First-principles data

PtGe7SeTe7 [No. 8] was studied in DFT (r2SCAN), where its density ρ equals 6.690 g cm⁻³, its nearest-neighbor distance averaged over all atoms equals 2.738 Å, its lattice parameter b equals 4.115 Å and its average distance from the Pt site to its 6 nearest neighbors equals 2.805 Å.

MoMnCrO6 [No. 149] was studied in DFT (r2SCAN) (remark: not the ground state), where its density ρ equals 5.547 g cm⁻³, its nearest-neighbor distance averaged over all atoms equals 1.948 Å, its a equals 4.888 Å, its cell parameter along the c axis equals 4.324 Å and its average distance from the Mo site to its 6 nearest neighbors equals 1.954 Å.

Ca2AgBiTe4 [P2/m] was studied in DFT (r2SCAN), where its density ρ equals 5.968 g cm⁻³, its nearest-neighbor distance averaged over all atoms equals 3.136 Å, its a equals 7.717 Å, its lattice parameter b equals 4.481 Å, its cell parameter along the c axis equals 7.748 Å and its β (conventional cell) equals 109.5 °.

Within DFT (PBEsol), TaCo2Al [Fm-3m] (+2% biaxial strain in the (110) plane) is found to have a density ρ of 10.35 g cm⁻³, a nearest-neighbor distance averaged over all atoms of 2.538 Å, a shortest bond length from Co to its first coordination sphere of 2.536 Å, a maximum distance from Co to its first-shell neighbors of 2.606 Å and a strain perpendicular to the (110) plane of -1.489 %.